Simulation summary

ωB97M-V/SMD//B3LYP-D4 predicts that Ge–Si oxidation by HO₂⁻(aq) in SiGe modeled as the GeH₂F-SiH₃ cluster (extra explicit H2O: 3, etchant: 1 mol/L, path: alternative to lowest found, mechanism: multistep oxidation) (remark: this method missed its lab check; rough, as a constrained structure stands in for a saddle; the vibrations don't confirm a saddle; ωB97M-V's barriers for Ge and SiGe are far above those from measured etch rates) has a ΔG‡ at 25 °C (maximum rise in G from the reactants or any prior minimum) of 49.7 kJ/mol. RPBE ΔSCF on r2SCAN+rVV10 geometries gives a Br atom (bonded to Hf, and to 3 Co of the surface; one of 2 alike) of intact adsorbed HfBr4 on bare Co(0001) (coverage 1.19 per nm²) (remark: its lab check passed, but had no case like this) a Br 3d5/2 core-level binding energy (CLBE, Fermi-level reference, aligned to one measured peak) of 69.45 eV. rev-vdW-DF2 gives the band of the umbrella of SiH3 bonded to C (mixed with the antisymmetric deformation of SiH3 bonded to C; one mode per cell) at the reacting site after the step SiH4(g) → SiH3* + H* (at the two atoms of one dimer (bare Si and bare C)) on (2×1) reconstruction of clean Si(001) (computational cell 2.4 nm² in area) (remark: not checked against measurements; another conformer than in r2SCAN+rVV10; the product may have lower forms) an IR intensity per cell from the dynamic dipole normal to the surface of 55 km/mol. r2SCAN+rVV10 predicts that an isolated Sn atom on TiN(111) precovered with 1 ML of NH at the next-layer N positions (remark: this method missed its lab check on barriers; an idealized termination) has a ΔE_hop, easy direction of 0.585 eV. PBEsol on HSE06 geometries gives the V_Al–Si_Al center in w-aluminum nitride (charge +1, spin 3/2, about C1 symmetry, nucleus: Al with 4 N at 1.87 to 1.89 Å, 1.87 Å from the atom with the most spin) (remark: the ground state is unsure; the sign means little, as η is near 1) a ²⁷Al quadrupolar coupling constant of -2.87 MHz. PBEsol on HSE06 geometries gives an O vacancy with added S (charge +6; 1.1 Å into the amorphous In3GaZn2O8 from the interface; nearest its centre are S at 0.0 Å, O at 1.5 Å and O at 1.5 Å) in a stack of amorphous In₃GaZn₂O₈ capped with amorphous Al₂O₃ (remark: atoms' shifts narrowly missed their lab check; one small model of the interface; includes a wider rearrangement of the stack; an unsure alignment; atoms move off their sites; the passivant doesn't stay bonded at the defect) a defect-induced initial-state O 1s binding-energy shift for one atom 3.7 Å from the defect center (lower-valued of 2 site types at that distance) of 1.26 eV, a defect-induced O 1s BE shift without final-state effects (one atom 3.7 Å from the defect center, higher signed value of the 2 site types there) of 1.35 eV and a defect-induced In 3d BE shift in the initial-state approximation (one atom, 3.7 Å from the defect center) of 1.88 eV. LAK ΔSCF on r2SCAN geometries gives an O atom (neighbours Ga at 1.85 Å (which has 5 O), Ga at 1.91 Å (3 O), In at 2.12 Å (6 O); 2.61 Å from the defect) at an O vacancy holding one H (charge -1; as H on metal; the missing O was bonded to 2 Ga; nearest metals Ga at 1.4 Å, Ga at 1.7 Å, Ga at 2.6 Å, In at 2.9 Å and In at 3.5 Å) in amorphous In-Ga-O with In:Ga = 1:2 (remark: not checked against measurements; a learned potential made the glass; metals trap two of the electrons, and in HSE06 such forms are almost never as stable as charge +1; without the cell's charged background, about 0.2 eV higher per unit of positive charge) an O 1s binding energy relative to the average for oxygen in the defect-free film of -0.47 eV. DD-PBE0 on HSE06 geometries predicts that the Mg_Al–Ge_Al center in alpha-alumina (charge -1, spin 1/2, about C3 symmetry, nucleus: Ge with 6 O at 2.02 to 2.04 Å, part of the defect and with the most spin) (remark: this charge is never the stable one; the isotropic part lacks core polarization) has an isotropic component of the germanium-73 hyperfine tensor of -1630 MHz and a b(⁷³Ge) (hyperfine tensor with A∥ = a + 2b) of -2.52 MHz. ωB97M-V/SMD//B3LYP-D4 with no outer waters and a literature proton hydration energy predicts that the ionization equilibrium [Sb(C₆H₆O₇)(OH)] + H₂O ⇌ H⁺ + [Sb(C₆H₄O₇)(H₂O)₂]⁻ in water (ligand, in any protonation state: citrate) (remark: this method missed its lab check; the method's mean absolute error on like measurements is 4.1 log units) has a pKa (25 °C) of 5.5 and a standard reaction Gibbs energy at 25 °C of 31.2 kJ/mol. LAK on r2SCAN geometries predicts that an In atom (neighbours O at 2.10, 2.10, 2.22, 2.23, 2.23 and 2.24 Å; nearest metal Ga at 3.02 Å; 5.2 Å from the defect) at an O vacancy holding one H (charge 0; as H on metal; the missing O was bonded to 1 In, 1 Ga and 1 Zn; nearest metals In at 2.1 Å, Zn at 2.1 Å, Ga at 3.0 Å, Ga at 3.5 Å and Zn at 3.7 Å) in low-density non-crystalline InGaZnO₄ (mass density 4.75 g/cm³) (remark: not checked against measurements; a learned potential made the glass; the isotropic part lacks core polarization; this form is never the stable one in HSE06) has an A_iso(¹¹⁵In) of 55.9 MHz, a smallest-magnitude principal value of the ¹¹⁵In hyperfine tensor of 52.8 MHz, a ¹¹⁵In HFCC (intermediate-magnitude principal component) of 53.4 MHz and a strongest principal hyperfine coupling to the indium-115 nucleus of 61.5 MHz. r2SCAN+rVV10 gives antipolar orthorhombic (Pbca) HfO2 with Ca on 6.25% of the cation sites and Nb on 12.5% of the cation sites (stress-free, one quasi-random Hf26Nb4Ca2O64 cell) an effective coordination number of Nb of 6.4, a mean bond length of niobium atoms of 2.043 angstrom, an effective coordination number of Hf of 6.8, a mean bond length of hafnium atoms of 2.131 angstrom, an effective coordination number of Ca of 6.7 and a mean bond length of calcium atoms of 2.290 angstrom. LAK on r2SCAN geometries gives an In atom (bonded to 5 O; 3.10 Å from the defect) at interstitial H (charge -1; as a hydroxyl; nearest metals Ga at 2.5 Å, In at 2.7 Å, In at 2.8 Å, In at 3.0 Å and In at 3.1 Å) in amorphous In-Ga-O with In:Ga = 2:1 (remark: such values missed their lab check, which had only other elements; a learned potential made the glass; it may ionize in a larger cell; metals trap two of the electrons, and in HSE06 such forms are almost never as stable as charge +1; includes a lasting rearrangement of the glass) a nuclear quadrupole interaction constant C_Q(¹¹⁵In) of -162 MHz. LAK on r2SCAN geometries gives an In atom (bonded to 6 O; 4.00 Å from the defect) at an O vacancy holding one H (charge +1; as H on metal; the missing O was bonded to 2 In and 2 Zn; nearest metals Zn at 1.9 Å, In at 2.1 Å, In at 2.2 Å, Zn at 2.7 Å and Zn at 3.4 Å) in amorphous In-Zn-O with In:Zn = 1:2 (remark: such values missed their lab check, which had only other elements; a learned potential made the glass; includes a lasting rearrangement of the glass) a nuclear quadrupole interaction constant C_Q(¹¹⁵In) of 288 MHz. r2SCAN on HSE06 geometries gives the Nᵢ–Nb_Hf center in m-hafnium oxide (charge -1, spin 1/2, about C1 symmetry, nucleus: N with 1 O at 1.43 Å, 1 Nb at 2.10 Å and 2 Hf at 2.12 to 2.18 Å, part of the defect, 2.1 Å from the atom with the most spin) (remark: this charge is never the stable one) a ¹⁴N nuclear quadrupole coupling constant of 7.28 MHz and a local spin population from Voronoi analysis of 0.023 electrons. r2SCAN+rVV10 gives layered hexagonal GaN co-doped with 16.7 cat% Ca and 16.7 cat% Hf, held flat (epitaxial constraint: wurtzite-phase (0001), biaxial strain 0%, single quasirandom configuration, Ga₃₂Ca₈Hf₈N₄₈) an effective coordination number of N of 3.1 and a mean bond length of nitrogen atoms of 1.938 angstrom. r2SCAN gives an O atom (bonded to 3 Ga at 1.84 to 1.97 Å) in amorphous Ga₂O₃ (a-Ga₂O₃) (quenched structure 6, no defects) (remark: such values missed their lab check; a learned potential made the glass) a nuclear quadrupole coupling constant C_Q of ¹⁷O of 7.15 MHz and an EFG asymmetry parameter η of 0.47. r2SCAN predicts that an O atom (bonded to 3 Ga; 3.83 Å from the defect) at an O vacancy holding two H (charge +2; as one H on metal and a hydroxyl; the missing O was bonded to 3 Ga; nearest metals Ga at 1.9 Å, Ga at 2.2 Å, Ga at 2.3 Å, In at 3.5 Å and Ga at 3.7 Å) in amorphous In-Ga-O with In:Ga = 1:5 (remark: such values missed their lab check; a learned potential made the glass) has a nuclear quadrupole coupling constant C_Q of ¹⁷O of 5.54 MHz and an EFG asymmetry parameter η of 0.65. transition-state theory on r2SCAN+rVV10 predicts that the etch step (*Ge)(*GeH)2GeF + HCl(g) → (*GeH)2GeClF + *GeH (HCl breaking the Ge-Ge back bond) on H-terminated Ge(110) (one H per surface Ge atom) (simulation box with 1.36 nm² in-plane area) (remark: this method missed its lab check on barriers) has a log10(r/s⁻¹) for barrier crossing per vacant site from the gas at 1 Torr and 25 °C of -22.2, a log10(r/s⁻¹) for barrier crossing per vacant site from the gas at 1 Torr and 250 °C of -11.2, a log10(r/s⁻¹) for barrier crossing per vacant site from the gas at 1 Torr and 600 °C of -5.3, a log10(k/s⁻¹) for barrier crossing from the adsorbed state at 25 °C of -17.8, a log10(k/s⁻¹) for barrier crossing from the adsorbed state at 250 °C of -4.8 and a log10(k/s⁻¹) for barrier crossing from the adsorbed state at 600 °C of 2.1. ωB97M-V/SMD//B3LYP-D4 gives the first transition state in the aqueous cleavage of the Si-O bond of Si(OH)3-OAs(OH)2 (a cluster model of arsenic-doped oxide) by HF2⁻ with NH4⁺ (3 further explicit waters, etchant at 1 mol/L, its parts already together, associative path; at this point: Si-F forms) a WBI of the Si–O bond to the leaving group of 0.71, an IAO atomic charge at the Si centre of 1.89 e, a leaving O atom charge (IAO) of -0.97 e and a Si-F WBO (bond being formed) of 0.22. HSE06 gives a Si atom (bonded to 1 H at 1.47 Å and 3 Si at 2.32 to 2.33 Å; bonded to the added H; 2.1 Å into the Si from the interface) at a Si vacancy with added 4 H (charge 0; 3.4 Å into the Si from the interface) in a stack of model structure 3 for the SiO₂-on-Si(001) system (remark: one small model of the interface) an IAO partial charge on Si in the ground state of 0.00 e. RPBE + harmonic transition-state theory on rescaled r2SCAN geometries and vibrations predicts that Bᵢ diffusion in hexagonal AlTi₂N (P6₃/mmc, #194) (highest-D direction, (001) in-plane, exposed to B₂H₆ and H₂ each at 1 bar, Henrian behavior and no compound precipitation assumed) (remark: not checked against measurements) has a log₁₀ of the permeability Φ (atoms m⁻¹ s⁻¹) at 100 °C of 1.8 and a log₁₀ of the permeability Φ (atoms m⁻¹ s⁻¹) at 400 °C of 13.1. G0W0@ωB97X-D3(BJ)//ωB97X-D3(BJ) predicts that gaseous HNEt2 (name: diethylamine) has an E_B of occupied level 1 (numbered from the HOMO, degenerate levels grouped) of 8.9 eV, an E_B of occupied level 2 (numbered from the HOMO, degenerate levels grouped) of 12.3 eV, an E_B of occupied level 3 (numbered from the HOMO, degenerate levels grouped) of 12.3 eV, an E_B of occupied level 4 (numbered from the HOMO, degenerate levels grouped) of 12.6 eV, an E_B of occupied level 5 (numbered from the HOMO, degenerate levels grouped) of 13.1 eV and an E_B of occupied level 6 (numbered from the HOMO, degenerate levels grouped) of 13.4 eV. PBEsol predicts that Ar segregated at the Σ9 (114)[11̄0] symmetric tilt grain boundary in bcc Mo (one impurity atom per 0.84 nm²) (remark: only its sign in r2SCAN was checked against measurements) has a Rice-Wang change in cleavage work per impurity atom (negative when embrittling), impurity at its minimum-energy site on either cleaved surface of -5.70 eV. LC-ωPBE-D3(BJ)/SMD//B3LYP-D4 predicts that HO₂⁻-induced Si–N scission in Si(CH₃)₃-NHSiH₃ (a cluster mimicking SiCN) in aqueous medium via a pathway that preserves the reagent's O–O bond (direct mechanism with no adduct intermediate, 3 additional explicit waters, etchant concentration 1 mol/L) (remark: this method missed its lab check; the change with temperature is unreliable; ωB97M-V's Si-N barriers are far below those from measured etch rates) has a decadic logarithm of the Eyring–Polanyi rate per bond in s⁻¹ at 80 °C with etchant at 1 mol dm⁻³ of -1.7. HSE06-D3(BJ)//r2SCAN+rVV10 gives the etch step CH3F(g) → CH3 (near the surface, with no covalent bond to it) + F (on 2 Mo) (CH3F breaking its C-F bond) on monolayer MoS₂ with a top-layer S vacancy fraction of 1/16 (simulation box with 1.40 nm² in-plane area) (remark: not checked against measurements) an E(TS) − E(adsorbed reactants) of 1.27 eV, a transition-state energy minus the sum of the isolated reactant energies of 1.03 eV, a reverse activation barrier of 0.65 eV and a largest energy rise from any state to a later one on the reaction profile (overall barrier) of 1.27 eV. r2SCAN on HSE06 geometries gives Ru_Zr in monoclinic zirconia (charge +2, spin 1, about C1 symmetry, nucleus: O with 1 Ru at 1.84 Å and 2 Zr at 2.29 to 2.30 Å, 1.84 Å from the atom with the most spin) (remark: the ground state is unsure; in a test radical the isotropic part was over 25% off the all-electron value) an a_iso(¹⁷O) of -13.5 MHz and an anisotropic ¹⁷O hyperfine coupling constant b (A∥ = a + 2b) of -11.3 MHz. r2SCAN+rVV10 gives the reaction MoO2Cl2 → MoO2Cl* + Cl* (dissociative adsorption) on bare Ti(0001) (1.19 nm² cell) (remark: this method missed its lab check on barriers; a higher saddle may lie on the way; a lower path may exist; other bonds change too; r2SCAN+rVV10's magnetism here may be an artefact; the saddle covers only a later part of the step; the saddle covers only part of the step) a barrier for the reverse reaction of 0.32 eV. rev-vdW-DF2 predicts that an ordered monolayer of the sulfonic acid C4H10O3S (R-SO3H → RSO3* + H*, R = butyl, H* on a surface anion) on pristine (110) surface of rutile SnO₂ (2.33 molecules/nm², 1 per cell) (remark: this kind of calculation missed its lab check; sensitive to the slab's thickness; such tilts were far too large) has a chain tilt with respect to the substrate normal of 89 °. r2SCAN ΔSCF on HSE06 geometries predicts that an O atom (bonded to 1 N at 1.49 Å, 1 Ga at 1.91 Å and 1 Zn at 2.19 Å; bonded to the added N; 6.0 Å into the amorphous InGa3Zn2O8 from the other interface) at an O vacancy with added N (charge +1; 6.7 Å into the amorphous InGa3Zn2O8 from the interface) in a stack of amorphous InGa₃Zn₂O₈ capped with amorphous HfO₂ (remark: atoms' shifts narrowly missed their lab check; one small model of the interface; includes a wider rearrangement of the stack) has a ΔE_B(O 1s) referenced to the average line position inside the a-InGa₃Zn₂O₈ layer without the defect of 2.02 eV. PBEsol predicts that P substituting for W at the coincidence interface of tetragonal WSi2(110) with Ta-terminated WC-type TaN(0001) (one solute atom per 0.71 nm², matched at 4:9 surface cells, rotated by 0.2°, TaN strained by 3.1% and 2.3%) (remark: the same calculation in r2SCAN missed its lab check; an idealized interface, with no sites tried inside the TaN; the conductor would break within itself first) has an effect of solute on work of separation, per solute atom, Rice-Wang (positive = cohesion-enhancing, negative = embrittling), WSi₂-side fracture surface carrying the solute of -0.93 eV. HSE06 predicts that H on Te's site in Mg3CdTe4 (P-43m) (an ordered alloy, with the pure elements as reservoirs) (remark: not checked against measurements) has a defect formation energy E^f for a mid-gap Fermi level of 2.71 eV, a favored charge state for the Fermi level at the gap center of 1 e, a formation energy (charge +1, Fermi level at VBM) of 1.34 eV and a formation energy (charge -1, Fermi level at VBM) of 5.21 eV. r2SCAN gives cubic sodium chloride (Fm3̄m, #225) ([110] tensile deformation with full transverse and shear relaxation) (remark: past the first instability in r2SCAN) a transverse strain perpendicular to the loading direction and to [001] at 22.5% tensile strain of -4.2 %, a transverse strain perpendicular to the loading direction and to [001] at 25% tensile strain of -4.2 %, a transverse strain perpendicular to the loading direction and to [001] at 25.6% tensile strain of -4.1 %, a transverse strain perpendicular to the loading direction and to [001] at 26.2% tensile strain of -4.1 %, a transverse strain perpendicular to the loading direction and to [001] at 27.5% tensile strain of -4.0 % and a transverse strain perpendicular to the loading direction and to [001] at 28.1% tensile strain of -3.9 %.